First-principles data

[r²SCAN on r²SCAN+rVV10 geometries] bare bixbyite In2O3(111), surface In atom (bonded to 5 O, and to Cl of the adsorbate; 1.0 Å below the adsorbate-free surface's top heavy atom; one of 2 alike) beside the adsorbed product of the step HfCl4 → HfCl3* + Cl*, coverage 0.56 per nm² (remark: the product may have lower forms): Bader charge of In (ground state) = 1.88 e, Bader charge of In (with the core hole, counting its charge) = 2.31 e, range of the initial-state In 3d5/2 shifts over the like atoms (highest less lowest) = 0.18 eV